compound, space group, case, method, remark, highest zone-center phonon frequency [cm⁻¹]
TaRuCoAl, Pmmm, -, MACE-MPA-0 (machine-learned potential), without LO-TO splitting, 342
C26H8Cl2F14N2O4, P-1, -, rVV10, without LO-TO splitting, 3133
Cu3IrZn8, Pm-3m, -, DFT-HSE06, without LO-TO splitting, 204
AuCd4, I4/m, -, DFT (LDA), without LO-TO splitting, 149
KRhCl6, R-3, -, DFT-PBEsol, without LO-TO splitting, 337
AsCl3, R-3, 2 GPa, PET-MAD-S 1.6+D3(BJ) (machine-learned potential), without LO-TO splitting, 390
Y4Pd2ZnGa, R-3m, -, DFT-PBEsol, without LO-TO splitting, 169
InGa3Al2N6, C222, -, PET-OMAD-S (machine-learned potential), without LO-TO splitting, 702
FeRh2Zn, P4/mmm, -, DFT-PBEsol, without LO-TO splitting, 260
PdNi6Co3Sn2, P-3m1, -, SevenNet-l3i5 (machine-learned potential), without LO-TO splitting, 230
Al7P2Bi3Sb2, Cm, -, PET-MAD-S 1.6 (machine-learned potential), without LO-TO splitting, 405
KHSO3, P-1, -, MACE-MPA-0 (machine-learned potential), without LO-TO splitting, 3094
Ba4CuPdSi6, Fmm2, -, DFT-r2SCAN, without LO-TO splitting, 393
Y2Mn3NiSi4, P-4m2, -, DFT-PBEsol, without LO-TO splitting, 431
MgZnGe, P63/mmc, -, PET-OMAD-S (machine-learned potential), without LO-TO splitting, 263
KTaSe2, P63/mmc, -, SG4, without LO-TO splitting, 270